RPBE gives HfVO4 (Pc, No. 7) a maximum local spin moment of 1.020 μ_B. PBE+D3(BJ) predicts that BiSe3 (P4/mmm, No. 123) (cell parameters taken from AuSe3) (remark: doubtful) has a mean carrier speed at the Fermi energy of 11.47 10⁵ m/s. DFT-r2SCAN predicts that WRuIrCo (Pmmm, No. 47) (uniaxially strained by -1.5% along [100]) has a computed energy band gap of 0.00 eV. HSE03 gives Cu2SnS3 (dicopper tin trisulfide) (Cm, No. 8) (ordered variant in Imm2) a computed energy band gap of 0.32 eV. DFT-r2SCAN predicts that TlRbH2 (P4/mmm, No. 123) has a compression modulus of 21 GPa. HSE06@PBE gives BaPbLaPO6 (F-43m, No. 216) (biaxially strained by +3% in the (001) plane) a computed energy band gap of 4.25 eV. MACE-MPA-0 (machine-learned potential) predicts that KScO2 (R-3m, No. 166) (biaxially strained by +1.6% in the (0001) plane) has a wavenumber of the lowest-lying optical phonon at the Brillouin zone centre (negative if imaginary) of 111.3 cm^-1. TPSS gives ThOs2Si2 (I4/mmm, No. 139) (uniaxial [001] strain of +3%, laterally clamped) a density of states within about 0.2 eV of the Fermi energy of 0.534 states/eV per atom. PET-OMAD-S+D3(BJ) (machine-learned potential) gives Sb4S3Se3 (Pm, No. 6) a mean atomic volume of 23.1 Å³ per atom. DFT-PBE predicts that ZrTa4C5 (R-3m, No. 166) (biaxially strained by -2% in the (0001) plane) has a strain along the (0001) plane normal of 1.414 %. DFT-PBEsol gives Pb4Zr2Sb2O13 (Imm2, No. 44) (uniaxially strained by -3.6% along [100]) (remark: doubtful) a hole effective mass (harmonic mean over directions) of 1.036 m_0. GLLB-SC predicts that Ti2N2O (Cmc21) (+1.5% biaxial strain in the (010) plane) has an effective mass of electrons of 1.10 m_0.